Computed values

Cd4Mg2Se3Te3 (Cm), zinc incorporated on the magnesium sublattice (next to 3 Se and 1 Te), 1 in 6
functional: HSE06
substitutional energy: 1.2 eV

Ga2FeRu3 (P4/mmm), osmium incorporated on the iron sublattice, 1 in 4
functional: BEEF-vdW
electronic DOS in a window of about ±0.4 eV centered on the Fermi energy: 0.789 states/eV per atom
spin polarization near the Fermi level: 1.46 %
net spin magnetic moment per cell: 1.452 Bohr magnetons
maximum local spin moment: 2.610 Bohr magnetons

CaCo2Sn2 (I4/mmm), (101) surface, 7.8 Å film
functional: PBEsol
electronic DOS in a window of about ±0.2 eV centered on the Fermi energy: 0.773 states/eV per atom

Zn2HgCdSe4 (Pm)
functional: r2SCAN
aggregate shear-wave velocity VS: 1.796 km s⁻¹
Debye temperature from elastic constants: 203.2 K